{"formula": "bare SrO-terminated tetragonal SrTiO3(001)", "case": "etch step SF4(g) → F (on 2 Sr) + F (on 3 Sr and 1 Ti) + SF2 (on 2 O and 2 Sr), with the surface's Ti-O, Sr-O and Sr-O parted (SF4 breaking its S-F bond), 1.21 nm² cell", "xc": "r2SCAN+rVV10", "remark": "the saddle covers only a later part of the step", "q_Bader(Sr, reacting atom) at the TS [e]": 1.66, "q_Bader(O, reacting atom) at the TS [e]": -1.37, "q_Bader(S, reacting atom) at the TS [e]": 2.24, "q_Bader(F, reacting atom) at the TS [e]": -0.71}